compound & system & method & remark & ΔBE(Al 2p3/2) vs. the substrate peak [eV] & Al 2p3/2 CLS in the initial-state approximation, relative to the substrate peak [eV] & final-state contribution to the Al 2p3/2 core-level shift relative to the substrate peak [eV] \\
\hline
bare, unpassivated (10$\bar{1}$0) AlN & surface Al atom (bonded to 3 N, and to Cl of the adsorbate; 0.1 Å below the adsorbate-free surface's top heavy atom) beside reacted SiCl4 (split into Cl3Si (on Al and N) and Cl (on Al)), surface coverage 1.08 nm⁻² & r2SCAN ΔSCF on r2SCAN+rVV10 geometries & its lab check passed, but had no case like this; other products may be lower & 0.44 & 0.29 & 0.15 \\